r2SCAN meta-GGA gives tetragonal HfZrSi<sub>2</sub>O<sub>8</sub> (space group I-4) (+2.4% equibiaxial strain in (001)) a min. optical phonon freq. at Γ (imag. as negative) of 167.0 1/cm, an average lattice thermal conductivity at 300 K of 10.96 W/m·K, a lattice contribution to the thermal conductivity normal to the c axis at 300 K of 11.60 W/m·K, a c-axis lattice thermal conductivity at 300 K of 9.700 W/m·K and an isotopically pure lattice thermal conductivity κ<sub>pure</sub> at 300 K, averaged over x, y and z of 11.06 W/m·K. DFT (PBEsol) predicts that tetragonal CaGa<sub>3</sub>Al<sub>4</sub> (space group P4/mmm) has a min. optical phonon freq. at Γ (imag. as negative) of 43.61 1/cm, an ab-plane electron-phonon resistivity at 300 K of 16.64 μΩ·cm, a phonon resistivity ρ<sub>ph</sub> parallel to c at T = 300 K of 61.51 μΩ·cm, an electron-phonon coupling constant λ of 0.458 and an electronic mean free path at T = 300 K of 8.471 nm. r2SCAN meta-GGA predicts that hexagonal MgGeN<sub>2</sub> (space group P6<sub>3</sub>/mmc) (constrained to the FeGeN<sub>2</sub> lattice) has a min. optical phonon freq. at Γ (imag. as negative) of 20.74 1/cm. r2SCAN meta-GGA gives Cd4MgS5 (space group I-4m2) a min. optical phonon freq. at Γ (imag. as negative) of 43.17 1/cm. HSE06 hybrid DFT gives cubic Ra<sub>2</sub>TlTaO<sub>6</sub> (space group Fm-3m) a min. optical phonon freq. at Γ (imag. as negative) of 84.22 1/cm. HSE12s predicts that tetragonal K<sub>2</sub>LiIrCl<sub>6</sub> (space group I4/m) (constrained to the Rb<sub>2</sub>LiIrCl<sub>6</sub> lattice) has a min. optical phonon freq. at Γ (imag. as negative) of -28.02 1/cm. DFT (PBEsol) gives tetragonal AuCuIn<sub>2</sub>Te<sub>4</sub> (space group I-42m) (constrained to the AgCuIn<sub>2</sub>Te<sub>4</sub> lattice) a min. optical phonon freq. at Γ (imag. as negative) of 31.62 1/cm. BEEF-vdW gives BeZn4S5 (space group I-4m2) a min. optical phonon freq. at Γ (imag. as negative) of 70.44 1/cm. DFT (PBEsol) gives rhombohedral KGdTe<sub>2</sub> (space group R-3m) (-0.8% [0001] uniaxial strain) a min. optical phonon freq. at Γ (imag. as negative) of 90.00 1/cm. DFT (PBEsol) gives tetragonal Cu<sub>2</sub>CdGeSe<sub>4</sub> (space group I-4) (constrained to the Cu<sub>2</sub>ZnGeSe<sub>4</sub> lattice) a min. optical phonon freq. at Γ (imag. as negative) of 39.73 1/cm. MACE-MPA-0 (machine-learned potential) gives rhombohedral LaAuO<sub>2</sub> (space group R-3m) (+1.5% biaxial strain parallel to (0001), zero out-of-plane strain) a min. optical phonon freq. at Γ (imag. as negative) of 73.86 1/cm. HSE06+D3(BJ) gives Ga4Te3Se (space group Pm) (+4.5% shear strain between [100] and [010]) a min. optical phonon freq. at Γ (imag. as negative) of 49.47 1/cm.